First-principles data

| Formula | Space group | Functional | Distance to the convex hull [meV atom⁻¹] | Atomization energy per atom [eV atom⁻¹] | Calculated density [g cm⁻³] | experiment |
|---|---|---|---|---|---|---|
| BaMoO4 | Pnma | r2SCAN | 41 | 5.89 | 4.82 | BaMoO4 (tetragonal, I41/a): density = 5.01 g/cm³ (298 K) |